DFT results

tetragonal Mn2Co2RhPtAl2 [P-4m2]
functional: r²SCAN
EFG Vzz (Al): 0.18 ×10²¹ V/m²
Al quadrupolar asymmetry parameter ηQ: 0.93
modulus of the aluminum nuclear quadrupole coupling e²Qq/h: 0.652 MHz
highest Al NQR frequency: 0.174 MHz

tetragonal ScGa2Sn [P4/mmm]
functional: r²SCAN
EFG Vzz (Sc): -0.72 ×10²¹ V/m²
Sc quadrupolar asymmetry parameter ηQ: 0.00
modulus of the scandium nuclear quadrupole coupling e²Qq/h: 3.85 MHz
highest Sc NQR frequency: 0.825 MHz
EFG Vzz (Ga): 6.10 ×10²¹ V/m²
Ga quadrupolar asymmetry parameter ηQ: 0.20

monoclinic CuZnF5 [P2_1/c]
functional: r²SCAN
EFG Vzz (Cu): 3.26 ×10²¹ V/m²
Cu quadrupolar asymmetry parameter ηQ: 0.66
modulus of the copper nuclear quadrupole coupling e²Qq/h: 17.3 MHz
highest Cu NQR frequency: 9.27 MHz
EFG Vzz (Zn): -5.78 ×10²¹ V/m²
Zn quadrupolar asymmetry parameter ηQ: 0.54

orthorhombic TaCoPd2 [Amm2]
functional: r²SCAN
EFG Vzz (Co): 2.97 ×10²¹ V/m²
Co quadrupolar asymmetry parameter ηQ: 0.72
modulus of the cobalt nuclear quadrupole coupling e²Qq/h: 30.1 MHz
highest Co NQR frequency: 6.11 MHz

rhombohedral CaLa3Ni14 [R3m]
functional: r²SCAN
EFG Vzz (Ca): 0.10 ×10²¹ V/m²
Ca quadrupolar asymmetry parameter ηQ: 0.00
modulus of the calcium nuclear quadrupole coupling e²Qq/h: 0.099 MHz
highest Ca NQR frequency: 0.021 MHz

trigonal Hf3VP4 [P3m1]
functional: r²SCAN
EFG Vzz (V): 2.42 ×10²¹ V/m²
V quadrupolar asymmetry parameter ηQ: 0.60
modulus of the vanadium nuclear quadrupole coupling e²Qq/h: 3.05 MHz
highest V NQR frequency: 0.628 MHz

orthorhombic RaSrSi [Pnma]
functional: r²SCAN
EFG Vzz (Si): -0.22 ×10²¹ V/m²
Si quadrupolar asymmetry parameter ηQ: 0.83

monoclinic MgAs2Se4 [C2/m]
functional: r²SCAN
EFG Vzz (Mg): 1.26 ×10²¹ V/m²
Mg quadrupolar asymmetry parameter ηQ: 0.05
modulus of the magnesium nuclear quadrupole coupling e²Qq/h: 6.04 MHz
highest Mg NQR frequency: 1.81 MHz
EFG Vzz (As): -2.10 ×10²¹ V/m²
As quadrupolar asymmetry parameter ηQ: 0.55

CoNi5As [P4/mmm]
functional: r²SCAN
EFG Vzz (Co): -4.03 ×10²¹ V/m²
Co quadrupolar asymmetry parameter ηQ: 0.00
modulus of the cobalt nuclear quadrupole coupling e²Qq/h: 41.0 MHz
highest Co NQR frequency: 8.78 MHz
EFG Vzz (As): 1.72 ×10²¹ V/m²
As quadrupolar asymmetry parameter ηQ: 0.00

tetragonal BaY2MnS5 [I4/mcm]
functional: r²SCAN
EFG Vzz (Ba): -4.10 ×10²¹ V/m²
Ba quadrupolar asymmetry parameter ηQ: 0.00
modulus of the barium nuclear quadrupole coupling e²Qq/h: 23.4 MHz
highest Ba NQR frequency: 11.7 MHz
EFG Vzz (Y): 1.24 ×10²¹ V/m²
Y quadrupolar asymmetry parameter ηQ: 0.55

tetragonal AgGaI4 [I-4]
functional: r2SCAN+rVV10
EFG Vzz (Ag): 0.70 ×10²¹ V/m²
Ag quadrupolar asymmetry parameter ηQ: 0.00
EFG Vzz (Ga): 0.70 ×10²¹ V/m²
Ga quadrupolar asymmetry parameter ηQ: 0.00
modulus of the gallium nuclear quadrupole coupling e²Qq/h: 2.88 MHz
highest Ga NQR frequency: 1.44 MHz

tetragonal CaIrPdGa2 [P4/nmm]
functional: r²SCAN
EFG Vzz (Ca): 2.01 ×10²¹ V/m²
Ca quadrupolar asymmetry parameter ηQ: 0.00
modulus of the calcium nuclear quadrupole coupling e²Qq/h: 1.98 MHz
highest Ca NQR frequency: 0.424 MHz
EFG Vzz (Pd): 6.25 ×10²¹ V/m²
Pd quadrupolar asymmetry parameter ηQ: 0.00

YZr3N4 [Pm-3m]
functional: r²SCAN
EFG Vzz (Y): 0.00 ×10²¹ V/m²
EFG Vzz (Zr): 0.39 ×10²¹ V/m²
Zr quadrupolar asymmetry parameter ηQ: 0.00
modulus of the zirconium nuclear quadrupole coupling e²Qq/h: 1.65 MHz
highest Zr NQR frequency: 0.494 MHz

EuAg2SnS4 [I222]
functional: r²SCAN
EFG Vzz (Ag): -13.0 ×10²¹ V/m²
Ag quadrupolar asymmetry parameter ηQ: 0.92
EFG Vzz (Eu): -5.49 ×10²¹ V/m²
Eu quadrupolar asymmetry parameter ηQ: 0.09
modulus of the europium nuclear quadrupole coupling e²Qq/h: 120 MHz
highest Eu NQR frequency: 35.9 MHz

trigonal Nb3Mn8Ru [P3m1]
functional: r²SCAN
EFG Vzz (Ru): 2.45 ×10²¹ V/m²
Ru quadrupolar asymmetry parameter ηQ: 0.21
modulus of the ruthenium nuclear quadrupole coupling e²Qq/h: 27.2 MHz
highest Ru NQR frequency: 8.09 MHz

tetragonal La2Co2PdP4 [P-4m2]
functional: r²SCAN
EFG Vzz (La): 2.27 ×10²¹ V/m²
La quadrupolar asymmetry parameter ηQ: 0.88
modulus of the lanthanum nuclear quadrupole coupling e²Qq/h: 11.3 MHz
highest La NQR frequency: 2.22 MHz